At the DFT (PBEsol) level, the (0001) surface of Nb2Co3Zn2 (space group R-3m) (19.0 Å film) shows an average nearest-neighbor distance of 2.442 Å, a distance between the top and bottom atomic planes of the slab of 17.59 Å and a shortest interatomic distance of 2.418 Å.
According to DFT (LDA), Y2Ni2Te (space group P-6m2) has a DOS within ~0.4 eV of E_F of 0.868 states/eV per atom.
According to r2SCAN+SOC, Sr substituting for Nb in C15 NbCr2 (space group Fd-3m) (1 in 8) has a DOS within ~0.4 eV of E_F of 0.919 states/eV per atom.
At the mBEEF level, Pt9ScSn2 (space group P4/mmm, No. 123) shows a DOS within ~0.4 eV of E_F of 0.448 states/eV per atom.
According to DFT (LDA), Ni2YZn(001) surface (space group Pmma, No. 51) (13.0 Å thick) has a DOS within ~0.2 eV of E_F of 0.629 states/eV per atom.
According to DFT (PBEsol), BaNb2O8Sr2 (space group R3m, No. 160) (remark: doubtful: the cell and its end members may not have kept one structure) has an excess enthalpy over a mechanical mixture of R-3m Ba3Nb2O8 and R-3m Sr3Nb2O8 of 15.84 meV/atom.
At the hybrid DFT (HSE06) level, the (110) surface of Hf5Ru4In (space group P4/mmm) (9.0 Å film) shows a calculated band gap of 0.00 eV.
At the hybrid DFT (HSE06) level, F5KRb4(100) surface (space group I4/mmm, No. 139) (7.9 Å thick) shows an ionization energy of 6.75 eV.
At the HSE03 level, a neutral missing magnesium atom (VMg) (next to 8 Mg) in D03 Mg3Y (space group Fm-3m, No. 225) (supercell size: 32 atoms) shows a DOS within ~0.4 eV of E_F of 0.452 states/eV per atom.
According to PET-MAD-S 1.6 (machine-learned potential), Al3GaSe6 (space group Cm, No. 8) has a polycrystalline transverse sound velocity of 2.212 km s⁻¹ and an elastic Debye temperature θ_D of 240.8 K.
At the DFT (r2SCAN) level, the (100) surface of Ti5In2Sb (space group I4/mmm) (10.4 Å film) shows an average nearest-neighbor distance of 2.867 Å, a distance between the top and bottom atomic planes of the slab of 8.782 Å and a shortest interatomic distance of 2.785 Å.
According to DFT (PBEsol), Cd3PbS4 (space group Cm, No. 8) has a Hill-averaged shear modulus G_H of 12.39 GPa, an E_Hill of 33.51 GPa, a ν (Hill average) of 0.352, a polycrystalline longitudinal sound velocity of 3.128 km s⁻¹, a polycrystalline transverse sound velocity of 1.494 km s⁻¹ and an elastic Debye temperature θ_D of 170.7 K.